DFT results

interstitially dissolved N at the Σ3 (112)[1-10] symmetric tilt grain boundary in CsCl-type NiAl, 2.49 solute atoms per nm²; r2SCAN; shortest N-Ni distance 1.90 Å; shortest N-Al distance 1.90 Å; Bader charge of the N solute -2.30 e; expansion normal to the boundary, relative to the clean one 0.09 Å